Simulation summary

MACE-MPA-0 (machine-learned potential) run on Al6S2SeTe3, isolated sheet (remark: doubtful: the cell and its end members may not have kept one structure) finished: enthalpy of mixing from the two-dimensional end members Al2TeSe and Al2TeS of the same structure type = -2.620 meV/atom